Computed values

SnO2 with an amorphous structure, reaction Sn-O + H2 → Sn-H + H-O of one molecule with one Sn-O bond, at one 1.93 Å bond picked for a low transition state and for a low product, with the attacked Sn bonded to 5 O, and the leaving O to 2 Sn at an angle of 128° to the bond
functional: r2SCAN+rVV10
remark: this method missed its lab check on reaction energies; a learned potential made the glass; the search is unsure in glasses with a metal; reducing the cations instead may be far more favourable; the attacked bond doesn't fully break
change in Gibbs free energy on reaction at 1 bar per gaseous species and 25 °C: -0.24 eV
change in Gibbs free energy on reaction at 1 bar per gaseous species and 400 °C: 0.24 eV
change in Gibbs free energy on reaction at 1 bar per gaseous species and 900 °C: 0.88 eV